Crystal, Case, Method, Core-electron binding energy (CEBE) measured from the VB top [eV], Core-electron binding energy shift (ΔCEBE) [eV], Initial-state core-level shift [eV], Relaxation contribution to the binding energy shift [eV]
rankinite (tricalcium disilicate), "Si 2p XPS peak, reference: silicon, in space group 227", r2SCAN meta-GGA, 99.11, 0.32, -1.99, 2.31